Simulation summary

GaSnAgF6 [P3], +0.75% isotropic strain within the (0001) plane by hybrid DFT (HSE06) => calculated VBM–CBM gap 5.04 eV